Computed values

| compound | case | functional | remark | result |
|---|---|---|---|---|
| amorphous InGaZnO4 | O atom (bonded to 3 In and 1 Ga; 3.79 Å from the defect) at interstitial H (charge -1; as a hydroxyl; nearest metals Zn at 2.3 Å, Ga at 2.5 Å, Zn at 2.8 Å, Ga at 2.9 Å and Ga at 3.2 Å) | HSE06 on r²SCAN geometries | such values missed their lab check; a learned potential made the glass; it may ionize in a larger cell; metals trap two of the electrons, and in HSE06 such forms are almost never as stable as charge +1; includes a lasting rearrangement of the glass; the sign means little, as η is near 1 | quadrupole coupling C_Q of ¹⁷O 2.19 MHz |
| amorphous indium gallium zinc oxide with an atomic ratio of In:Ga:Zn = 3:2:1 | O atom (neighbours Ga at 1.87 Å (which has 3 O), In at 2.06 Å (6 O), In at 2.11 Å (6 O); 3.18 Å from the defect) at an O vacancy holding one H (charge -1; as H on metal; the missing O was bonded to 3 In and 1 Ga; nearest metals Ga at 1.6 Å, In at 1.7 Å, In at 2.3 Å, In at 2.5 Å and Ga at 3.7 Å) | HSE06 on r²SCAN geometries | such values missed their lab check; a learned potential made the glass; it may ionize in a larger cell; metals trap two of the electrons, and in HSE06 such forms are almost never as stable as charge +1 | quadrupole coupling C_Q of ¹⁷O 4.91 MHz; field-gradient asymmetry η 0.25 |
| amorphous indium gallium zinc oxide with an atomic ratio of In:Ga:Zn = 5:1:3 | O atom (bonded to 3 In and 1 Zn; 3.12 Å from the defect) (the lower in coupling of 2 such) at an O vacancy holding one H (charge +1; as H on metal; the missing O was bonded to 3 In and 1 Zn; nearest metals In at 2.0 Å, In at 2.4 Å, In at 2.5 Å, Zn at 2.9 Å and In at 3.4 Å) | LAK on r²SCAN geometries | such values missed their lab check; a learned potential made the glass; the structure isn't a minimum in HSE06 | quadrupole coupling C_Q of ¹⁷O -2.43 MHz |
| amorphous indium gallium zinc oxide with an atomic ratio of In:Ga:Zn = 1:3:2 | O atom (bonded to 2 Ga and 1 Zn; 3.86 Å from the defect) at an O vacancy holding one H (charge -1; as H on metal; the missing O was bonded to 1 In and 2 Ga; nearest metals Ga at 1.5 Å, Ga at 1.7 Å, In at 2.7 Å, Zn at 3.1 Å and In at 3.5 Å) | HSE06 on r²SCAN geometries | such values missed their lab check; a learned potential made the glass; metals trap two of the electrons, and in HSE06 such forms are almost never as stable as charge +1 | quadrupole coupling C_Q of ¹⁷O 5.32 MHz |
| non-crystalline In-Zn oxide of metal composition In:Zn = 1:3 | O atom (bonded to 1 In and 3 Zn at 1.97 to 2.16 Å), melt-quench model no. 1, without defects | LAK on r²SCAN geometries | such values missed their lab check; a learned potential made the glass | quadrupole coupling C_Q of ¹⁷O 1.32 MHz |
| amorphous In-Ga oxide (In:Ga = 1:2) | O atom (bonded to 3 Ga; to 1 In and 2 Ga without the defect; 2.05 Å from the defect) at interstitial H (charge -1; as a hydroxyl; nearest metals In at 2.6 Å, In at 2.7 Å, Ga at 2.9 Å, Ga at 3.0 Å and Ga at 3.2 Å) | HSE06 on r²SCAN geometries | such values missed their lab check; a learned potential made the glass; metals trap two of the electrons, and in HSE06 such forms are almost never as stable as charge +1; includes a lasting rearrangement of the glass | quadrupole coupling C_Q of ¹⁷O 4.69 MHz |
| amorphous indium gallium zinc oxide with an atomic ratio of In:Ga:Zn = 10:1:1 | O atom (bonded to 3 In; to 4 In without the defect; 3.17 Å from the defect) at an O vacancy (charge 0; the missing O was bonded to 3 In; nearest metals In at 1.8 Å, In at 2.3 Å, In at 2.3 Å, In at 3.1 Å and In at 3.6 Å) | r²SCAN | such values missed their lab check; a learned potential made the glass; it may ionize in a larger cell | quadrupole coupling C_Q of ¹⁷O 2.51 MHz; field-gradient asymmetry η 0.86 |
| amorphous indium gallium zinc oxide with an atomic ratio of In:Ga:Zn = 4:2:3 | O atom (bonded to 2 In, 1 Ga and 1 Zn; 2.88 Å from the defect) at an O vacancy holding one H (charge +1; as H on metal; the missing O was bonded to 1 In, 1 Ga and 1 Zn; nearest metals Ga at 1.8 Å, In at 2.1 Å, Zn at 2.4 Å, In at 3.2 Å and Zn at 3.3 Å) | LAK on r²SCAN geometries | such values missed their lab check; a learned potential made the glass | quadrupole coupling C_Q of ¹⁷O 2.34 MHz |
| amorphous indium gallium zinc oxide with an atomic ratio of In:Ga:Zn = 4:1:1 | O atom (bonded to 3 In; 1.87 Å from the defect) at interstitial H (charge -1; as a hydroxyl; nearest metals Ga at 2.3 Å, In at 2.4 Å, In at 2.6 Å, Zn at 2.7 Å and In at 2.7 Å) | r²SCAN | such values missed their lab check; a learned potential made the glass; metals trap two of the electrons, and in HSE06 such forms are almost never as stable as charge +1 | quadrupole coupling C_Q of ¹⁷O 3.57 MHz; field-gradient asymmetry η 0.72 |
| amorphous In-Zn oxide (In:Zn = 1:1) | O atom (bonded to 4 In at 2.16 to 2.35 Å), defect-free, quenched sample 4 | r²SCAN with semicore states | such values missed their lab check; a learned potential made the glass | quadrupole coupling C_Q of ¹⁷O 1.81 MHz |
| non-crystalline In-Ga oxide of metal composition In:Ga = 1:5 | O atom (bonded to 3 Ga; 2.73 Å from the defect) at an O vacancy holding two H (charge +2; as one H on metal and a hydroxyl; the missing O was bonded to 3 Ga; nearest metals Ga at 2.0 Å, Ga at 2.2 Å, Ga at 2.6 Å, Ga at 3.2 Å and Ga at 3.4 Å) | HSE06 on r²SCAN geometries | such values missed their lab check; a learned potential made the glass | quadrupole coupling C_Q of ¹⁷O 5.48 MHz |
| amorphous indium gallium zinc oxide with an atomic ratio of In:Ga:Zn = 2:2:1 | O atom (bonded to 2 In and 1 Ga at 1.84 to 2.20 Å), melt-quench model no. 3, without defects | r²SCAN with semicore states | such values missed their lab check; a learned potential made the glass | quadrupole coupling C_Q of ¹⁷O 5.35 MHz |
| amorphous indium gallium zinc oxide with an atomic ratio of In:Ga:Zn = 3:1:2 | O atom (bonded to 2 In and 1 Ga; 2.07 Å from the defect) at interstitial H (charge -1; as a hydroxyl; nearest metals Ga at 2.4 Å, In at 2.6 Å, Zn at 2.7 Å, In at 2.7 Å and In at 2.9 Å) | HSE06 on r²SCAN geometries | such values missed their lab check; a learned potential made the glass; metals trap two of the electrons, and in HSE06 such forms are almost never as stable as charge +1; includes a lasting rearrangement of the glass | quadrupole coupling C_Q of ¹⁷O 5.11 MHz |
| amorphous indium gallium zinc oxide with an atomic ratio of In:Ga:Zn = 5:1:6 | O atom (bonded to 2 In and 2 Zn; 3.24 Å from the defect) at an O vacancy holding one H (charge +1; as H on metal; the missing O was bonded to 2 In and 2 Zn; nearest metals Zn at 1.9 Å, In at 2.0 Å, In at 2.2 Å, Zn at 2.4 Å and Zn at 3.0 Å) | r²SCAN | such values missed their lab check; a learned potential made the glass | quadrupole coupling C_Q of ¹⁷O 3.00 MHz; field-gradient asymmetry η 0.28 |
| non-crystalline Ga-Zn oxide of metal composition Ga:Zn = 5:1 | O atom (bonded to 3 Ga; 3.48 Å from the defect) at an O vacancy holding two H (charge +2; as one H on metal and a hydroxyl; the missing O was bonded to 3 Ga; nearest metals Ga at 1.8 Å, Ga at 1.9 Å, Ga at 2.2 Å, Ga at 3.4 Å and Ga at 3.7 Å) | r²SCAN | such values missed their lab check; a learned potential made the glass | quadrupole coupling C_Q of ¹⁷O 3.53 MHz; field-gradient asymmetry η 0.71 |
| non-crystalline In-Zn oxide of metal composition In:Zn = 1:5 | O atom (bonded to 1 In and 3 Zn; 3.90 Å from the defect) at an O vacancy (charge +2; the missing O was bonded to 4 Zn; nearest metals Zn at 1.9 Å, Zn at 2.3 Å, Zn at 2.3 Å, Zn at 2.6 Å and Zn at 3.1 Å) | HSE06 on r²SCAN geometries | such values missed their lab check; a learned potential made the glass; the sign means little, as η is near 1 | quadrupole coupling C_Q of ¹⁷O 2.04 MHz |
| amorphous Ga-Zn oxide (Ga:Zn = 1:2) | O atom (bonded to 4 Zn; 3.01 Å from the defect) at an O vacancy holding one H (charge -1; as H on metal; the missing O was bonded to 4 Zn; nearest metals Zn at 1.6 Å, Zn at 1.8 Å, Zn at 1.9 Å, Zn at 2.1 Å and Zn at 2.9 Å) | HSE06 on r²SCAN geometries | such values missed their lab check; a learned potential made the glass; it may ionize in a larger cell; metals trap two of the electrons, and in HSE06 such forms are almost never as stable as charge +1 | quadrupole coupling C_Q of ¹⁷O -2.57 MHz |
| non-crystalline In-Ga oxide of metal composition In:Ga = 1:1 | O atom (bonded to 2 In and 1 Ga; 3.49 Å from the defect) at interstitial H (charge -1; as a hydroxyl; nearest metals Ga at 2.4 Å, Ga at 2.4 Å, Ga at 2.6 Å, In at 2.9 Å and In at 3.1 Å) | r²SCAN | such values missed their lab check; a learned potential made the glass; it may ionize in a larger cell; metals trap two of the electrons, and in HSE06 such forms are almost never as stable as charge +1; includes a lasting rearrangement of the glass | quadrupole coupling C_Q of ¹⁷O 5.52 MHz; field-gradient asymmetry η 0.22 |
| amorphous indium gallium zinc oxide with an atomic ratio of In:Ga:Zn = 1:2:1 | O atom (bonded to 1 In, 2 Ga and 1 Zn at 1.88 to 2.23 Å), melt-quench model no. 4, without defects | r²SCAN with semicore states | such values missed their lab check; a learned potential made the glass | quadrupole coupling C_Q of ¹⁷O 1.13 MHz |
| am-Ga2O3 | O atom (bonded to 3 Ga; 3.91 Å from the defect) at an O vacancy holding one H (charge +1; as H on metal; the missing O was bonded to 4 Ga; nearest metals Ga at 1.8 Å, Ga at 2.1 Å, Ga at 2.2 Å, Ga at 2.3 Å and Ga at 3.4 Å) | r²SCAN | such values missed their lab check; a learned potential made the glass | quadrupole coupling C_Q of ¹⁷O 5.91 MHz; field-gradient asymmetry η 0.28 |
| amorphous indium gallium zinc oxide with an atomic ratio of In:Ga:Zn = 1:1:4 | O atom (bonded to 1 In and 3 Zn; 3.93 Å from the defect) at an O vacancy holding two H (charge 0; as two H on metals; the missing O was bonded to 2 Ga and 1 Zn; nearest metals Zn at 1.9 Å, Ga at 1.9 Å, Ga at 2.1 Å, Ga at 3.0 Å and Ga at 3.1 Å) | r²SCAN | such values missed their lab check; a learned potential made the glass; includes a lasting rearrangement of the glass | quadrupole coupling C_Q of ¹⁷O 3.12 MHz; field-gradient asymmetry η 0.32 |
| amorphous indium gallium zinc oxide with an atomic ratio of In:Ga:Zn = 3:1:1 | O atom (bonded to 2 In and 1 Ga at 1.82 to 2.13 Å), melt-quench model no. 4, without defects | r²SCAN with semicore states | such values missed their lab check; a learned potential made the glass | quadrupole coupling C_Q of ¹⁷O 5.16 MHz |
| amorphous In-Ga-Zn oxide (In:Ga:Zn = 2:1:1) | O atom (bonded to 2 Ga and 1 Zn at 1.79 to 2.00 Å), defect-free, quenched sample 7 | LAK on r²SCAN geometries | such values missed their lab check; a learned potential made the glass | quadrupole coupling C_Q of ¹⁷O 3.42 MHz |
| non-crystalline In-Zn oxide of metal composition In:Zn = 5:1 | O atom (bonded to 3 In; 3.11 Å from the defect) at an O vacancy holding one H (charge +1; as H on metal; the missing O was bonded to 3 In; nearest metals In at 2.1 Å, In at 2.3 Å, In at 2.5 Å, In at 3.1 Å and In at 3.2 Å) | HSE06 on r²SCAN geometries | such values missed their lab check; a learned potential made the glass | quadrupole coupling C_Q of ¹⁷O 8.34 MHz |